Calculated properties

Task: estimate the MS1 result for Ag2HfZn3 (space group P4/mmm) (on the lattice of Mg2HfZn3).
Answer: electronic DOS in a window of about ±0.2 eV centered on the Fermi energy 0.425 states/eV per atom

Task: estimate the TM result for C2 Mo2 Nb1 Ti1 (space group Pm).
Answer: electronic DOS in a window of about ±0.2 eV centered on the Fermi energy 0.417 states/eV per atom

Task: estimate the HISS result for Al1 Au2 Zr1 (space group Fm-3m).
Answer: electronic DOS in a window of about ±0.2 eV centered on the Fermi energy 0.271 states/eV per atom and Fermi-surface average of v<sub>F</sub> 8.693 10⁵ m/s

Task: estimate the LDA (VWN) result for Cu2Sb (space group P63/mmc).
Answer: electronic DOS in a window of about ±0.2 eV centered on the Fermi energy 0.342 states/eV per atom

Q: What does HSE06 give for Au1 Mg1 Y2 (space group P4/mmm)?
A: The electronic DOS in a window of about ±0.2 eV centered on the Fermi energy is 0.587 states/eV per atom, the Fermi-surface average of v<sub>F</sub> is 4.728 10⁵ m/s, the shear modulus (VRH average) is 33.79 GPa, the Young's modulus E in the Hill approximation is 85.30 GPa, the elastic constant C<sub>11</sub> is 103.3 GPa and the elastic constant C<sub>12</sub> is 50.60 GPa.

Task: estimate the r2SCAN result for Mg2NbAg3 (space group P4/mmm) (on the lattice of Mg2NbPd3).
Answer: electronic DOS in a window of about ±0.2 eV centered on the Fermi energy 0.403 states/eV per atom, direction-averaged ω<sub>p</sub> 6.330 eV, Drude plasma frequency for light polarized in the basal plane 7.244 eV, unscreened plasma frequency along c 3.907 eV, ⟨ρλ⟩ (orientational average) 10.34 10⁻¹⁶ Ω m² and basal-plane resistivity scaling figure of merit (ρ<sub>0λ</sub>) 7.939 10⁻¹⁶ Ω m²

Task: estimate the LDA result for Cu6 In1 Sn1 (space group P-6m2) (on the lattice of Ni6InSn).
Answer: electronic DOS in a window of about ±0.2 eV centered on the Fermi energy 0.273 states/eV per atom

Task: estimate the PBEsol result for Hf4 In1 N2 Zn1 (space group P-6m2).
Answer: electronic DOS in a window of about ±0.2 eV centered on the Fermi energy 0.319 states/eV per atom, shear modulus (VRH average) 97.33 GPa, Young's modulus E in the Hill approximation 241.7 GPa, elastic constant C<sub>11</sub> 288.5 GPa, elastic constant C<sub>12</sub> 77.47 GPa and elastic constant C<sub>13</sub> 106.2 GPa